First-principles data

tetragonal MnPt4PdAs in P4/mmm, neutral point defect V(Pd), 28-atom cell by r²SCAN-L → average DOS within approximately ±0.4 eV of the Fermi level 0.398 states/eV per atom, spin polarization P close to the Fermi level 25.20 %, net spin magnetic moment per cell 18.26 μ_B, highest spin moment of any atom 4.074 μ_B
monoclinic Pt5P2 in C2/c by r²SCAN+SOC → average DOS within approximately ±0.4 eV of the Fermi level 0.398 states/eV per atom
Ba2Ag3GaAl4 in C222, Ca substituting for Ba, 1 in 6 by r²SCAN+D3(BJ) → average DOS within approximately ±0.4 eV of the Fermi level 0.494 states/eV per atom
rhombohedral Ti5Ta3C4 in R3m, point defect Hf(Ti) (site 1 of 3), 1 in 20 by HISS → average DOS within approximately ±0.4 eV of the Fermi level 0.408 states/eV per atom
triclinic Pt4NiCuAl9 in P1, neutral point defect V(Pt) (site 4 of 4), 45-atom cell by HSE06 → average DOS within approximately ±0.4 eV of the Fermi level 0.344 states/eV per atom
orthorhombic Ag5Cu3 in Pmm2, point defect Au(Cu) (site 2 of 2), 1 in 12 by PBEsol → average DOS within approximately ±0.4 eV of the Fermi level 0.276 states/eV per atom
monoclinic RuRh4 in C2/m, neutral point defect V(Rh), 30-atom cell by vdW-DF-C09 → average DOS within approximately ±0.4 eV of the Fermi level 1.263 states/eV per atom
tetragonal BaYAs in I4/mmm by PBEsol → average DOS within approximately ±0.4 eV of the Fermi level 0.999 states/eV per atom
tetragonal Y5PdAl4 in P4/mmm, neutral point defect Y(Al) (8-fold site), 40-atom cell by r²SCAN-L → average DOS within approximately ±0.4 eV of the Fermi level 0.640 states/eV per atom
tetragonal TaIr2Cu in I4/mmm, neutral point defect Ta(Cu), 32-atom cell by PBEsol → average DOS within approximately ±0.4 eV of the Fermi level 0.513 states/eV per atom
tetragonal BaCaMgAu2 in I-4m2, neutral point defect V(Au), 25-atom cell by HSE06 → average DOS within approximately ±0.4 eV of the Fermi level 0.537 states/eV per atom
monoclinic ordered In0.4Ga0.2Al0.4As in C2/m by LDA → average DOS within approximately ±0.4 eV of the Fermi level 0.466 states/eV per atom
WTiMo2S8 in P3m1, neutral S vacancy (site 2 of 8), 36-atom cell by GFN1-xTB (tight binding) (remark: doubtful: it relaxed to a cell whose proportions differ from the given one's by over 8%) → average DOS within approximately ±0.4 eV of the Fermi level 0.327 states/eV per atom
tetragonal MnZnGa2 in P4/mmm, point defect Re(Mn), 1 in 8 by BEEF-vdW → average DOS within approximately ±0.4 eV of the Fermi level 0.377 states/eV per atom, spin polarization P close to the Fermi level -3.34 %, net spin magnetic moment per cell 2.122 μ_B, highest spin moment of any atom 3.028 μ_B
hexagonal Cu3Sn in P63/mmc, point defect Mo(Sn), 1 in 6 by PBEsol → average DOS within approximately ±0.4 eV of the Fermi level 0.397 states/eV per atom
rhombohedral Mg2FeCo3 in R-3m, neutral point defect V(Fe), 24-atom cell by r²SCAN+rVV10 → average DOS within approximately ±0.4 eV of the Fermi level 0.658 states/eV per atom, spin polarization P close to the Fermi level -49.79 %, net spin magnetic moment per cell 26.6 μ_B, highest spin moment of any atom 2.878 μ_B